When cubic BN (F-43m) with C/(C+B) = 1.56% (1.3×10²¹ cm⁻³) (ordered neutral dopants, r2SCAN lattice parameters of the pristine host, site symmetry 3m, spin-orbit coupling neglected) is calculated with TASK on r²SCAN geometries (remark: not checked against measurements), the mean energy of the minority-spin C p level in the conduction band (above the valence band edge) is 5.63 eV, the bottom of the minority-spin C p level in the conduction band (above the valence band edge) is 5.45 eV, the top of the minority-spin C p level in the conduction band (above the valence band edge) is 5.79 eV, the filling of the minority-spin C p level in the conduction band is 0.0 % and the share on C of the minority-spin C p level in the conduction band is 36 %.